First-principles data

compound & case & theory & WF [eV] \\
\hline
Ge4H & sheet, with Cl for the outermost H & optB88-vdW & 6.07 \\